Computed values

As substituting for Si at the Σ5 (310)[001] symmetric tilt grain boundary in diamond-cubic Si, charge 0e, solute coverage 1/0.94 nm⁻² | PBEsol (remark: not checked against measurements; a carrier is delocalized, so it depends on the cell's size) | minimum segregation energy over all sites, relative to a substitutional site in bulk Si (negative if bound) -0.12 eV